Compound	Space group	System	Functional	Remark	Result
interstitial Ni inside the layer in free-standing monolayer 1T-SnS2	-	-	HSE06	the same atoms are lower as another defect; such sites, shapes and spins missed their lab check	distance from the Ni atom to its nearest neighbour, S (charge +2) 2.20 Å; Bader charge of the Ni atom (charge +2) 0.74 e; net spin moment (charge 0) 0.0 μB; distance from the Ni atom to its nearest neighbour, S (charge 0) 2.34 Å; Bader charge of the Ni atom (charge 0) 0.11 e
wurtzite CdS	P63mc	Ni on Cd's site	HSE06	-	distance from the Ni atom to its nearest neighbour, S (charge 0) 2.34 Å; displacement of the Ni atom from the lattice site (charge 0) 0.09 Å